## monoclinic HfO₂, La–H complex (La_Hf–Hᵢ), total magnetic moment 1 μB for q = -1 and 0 μB for q = -2, metastable configuration at q = -1
DD-r2SCAN results
remark: one charge is never the lowest (negative U); such values missed their lab check
FWHM at 0 K of the luminescence from electron capture by a centre of charge -1: 0.57 eV